Computed values

solid C8H20Sb2 (SMILES C[CH2][Sb]([CH2]C)[Sb]([CH2]C)[CH2]C), molecular solid crystallizing in P21/c, primitive cell containing 4 formula units
functional: rev-vdW-DF2
remark: the crystal's bond lengths may be wrong, to judge by measurements; the crystal's structure is less sure, from a coarse mesh
mean Sb-Sb bond length: 3.045 Å
mean Sb–C bond distance: 2.216 Å
smallest intermolecular Sb–Sb separation: 3.07 Å
shortest Sb···C contact between neighbouring molecules: 3.71 Å
shortest Sb···H contact between neighbouring molecules: 3.20 Å